DFT results

Q: What does r2SCAN+SOC give for a V_Ba (q = 0) center in SnAu2Ba2As (P-6m2) (supercell of 24 atoms)?
A: The density of states within about 0.4 eV of the Fermi level is 0.491 states/eV per atom.

Task: estimate the DFT (LDA) result for As substituting for Sb in Ti2SbS (R3m) (1 in 16).
Answer: density of states within about 0.4 eV of the Fermi level 0.717 states/eV per atom

Task: estimate the HISS result for In3Zr (I4/mmm).
Answer: density of states within about 0.4 eV of the Fermi level 0.288 states/eV per atom

Task: estimate the DFT-r2SCAN result for a neutral Pt vacancy (next to 4 Al and 8 Pt) in MgPt6Al (P4/mmm) (32-atom cell).
Answer: density of states within about 0.4 eV of the Fermi level 0.665 states/eV per atom

Q: What does OFR2 give for a V_Si (q = 0) center (site 2 of 5) in Ti7WSi5Ge3 (Pm) (supercell of 32 atoms)?
A: The density of states within about 0.4 eV of the Fermi level is 0.667 states/eV per atom.

Q: What does DFT-r2SCAN give for a neutral Nb vacancy (site 1 of 6) in Nb6WC2N5 (P1) (28-atom cell)?
A: The density of states within about 0.4 eV of the Fermi level is 0.283 states/eV per atom.

Task: estimate the SOGGA11 result for CoV2 (I4/mcm).
Answer: density of states within about 0.4 eV of the Fermi level 1.362 states/eV per atom

Task: estimate the v2-sregTM result for Cr3Nb3C (Fd-3m) (remark: doubtful: the average over energy may be far from the value at the Fermi level itself, and can even change the other way).
Answer: density of states within about 0.4 eV of the Fermi level 0.772 states/eV per atom